tetragonal CoPt₄ intermetallic in I4/mmm, no. 139 / DFT (PBEsol) / density of states within about 0.2 eV of the Fermi level: 1.372 states/eV per atom / spin polarisation near the Fermi level: -8.77 % / shear modulus (Hill average): 91.65 GPa / Young's modulus (Hill average): 247.3 GPa / elastic constant C11: 461.1 GPa / elastic constant C12: 159.4 GPa
tetragonal palladium silver germanide Pd₂AgGe in P4/mmm, no. 123 / DFT (LDA) / density of states within about 0.2 eV of the Fermi level: 0.584 states/eV per atom / mean Fermi velocity: 4.817 10⁵ m/s